DFT results

DFT (r2SCAN) run on molybdenum (Mo) [Im3̄m, cubic], ordered alloy with Sc substituting for 1 of 16 Mo atoms, neutral Mo₁₅Sc supercell, space group Pm-3m finished: mean lattice constant a (of the host's cell) = 3.163 Å